orthorhombic Sr2Mg2HfScAu4 in C222, #21; DFT (PBEsol); formation energy from the elements -0.52 eV/atom
CuAl3As2Se2 in P-4m2; HSE06 hybrid DFT; computed smallest direct gap 2.071 eV
tetragonal LaZn2Al2 in P4/mmm, #123; DFT-LDA; formation energy from the elements -0.44 eV/atom
InBi3Sb4O12 in P1; r2SCAN meta-GGA; atomic volume 17.4 A^3/atom
Al6BSb7 in R3m; PET-OMat-S (machine-learned potential); B_0 52 GPa
Pd2B in Pnnm, -2.4% biaxial strain in the (100) plane; PET-MAD-S 1.6 (machine-learned potential); minimum optical phonon frequency ω_min at the Γ point (imaginary modes negative) 89.80 cm⁻¹
CaO2 in Pna21; BLYP; atomic volume 13.3 A^3/atom
monoclinic Ti2TaW5 in C2/m, #12; r2SCAN meta-GGA; polycrystalline P-wave velocity 4.700 km s⁻¹; transverse sound velocity v_t of the polycrystalline aggregate 2.195 km s⁻¹; Debye temperature from elastic wave velocities 291.2 K
cubic Cu3InC in Pm-3m, #221; HSE06 hybrid DFT; minimum optical phonon frequency ω_min at the Γ point (imaginary modes negative) 75.37 cm⁻¹
rhombohedral BTeF in R3m, #160; HSE06+D3(BJ); computed bandgap energy 2.65 eV
rhombohedral Ba3La4O9 in R-3, #148; r2SCAN meta-GGA; electron effective mass 0.49 m0
rhombohedral Sn2CGe in R3m, #160; PET-OMAD-S (machine-learned potential); minimum optical phonon frequency ω_min at the Γ point (imaginary modes negative) 31.67 cm⁻¹
kesterite Cu2ZnGeTe4; DFT (PBEsol); formation energy from the elements -0.14 eV/atom
monoclinic Ni2MnCu in C2/c, #15; r2SCAN+rVV10 (remark: not the ground state); computed bandgap energy 0.00 eV
monoclinic Sr2PdPtH8 in C2/m, #12; HSE06 hybrid DFT; atomic volume 12.4 A^3/atom
monoclinic Mg2Si2PAs3 in C2, #5; r2SCAN meta-GGA; static ε_r 10.7
tetragonal LaCu4In2 in I4/mmm, #139; DFT (PBEsol) (remark: doubtful: the cell is unstable against strain in DFT); B_0 97 GPa
Sr2PbO4-type Cd2SnO4, -1.2% biaxial strain parallel to (100); GW (G₀W₀@r2SCAN); computed bandgap energy 1.79 eV
rhombohedral LaYO2 in R-3m, #166, under an applied pressure of 4.5 GPa; GAM; atomic volume 20.4 A^3/atom
tetragonal LaTaNbRu3 in I4/mmm, #139; PET-OMat-S (machine-learned potential); atomic volume 18.3 A^3/atom
orthorhombic V2NiSi2 in Immm, #71; HSE06 hybrid DFT; DOS within ~0.2 eV of E_F 0.265 states/eV per atom
rhombohedral Ge4S7Te in R3m, #160; r2SCAN meta-GGA (remark: without LO-TO splitting); highest optical phonon frequency at Γ 341 cm⁻¹
rhombohedral NiCr2SnO6 in R3, #146; AM05; net spin moment 0.40 μB/atom
tetragonal ScZr2ZnN in P4/mmm, #123; DFT-LDA (remark: without LO-TO splitting); highest optical phonon frequency at Γ 625 cm⁻¹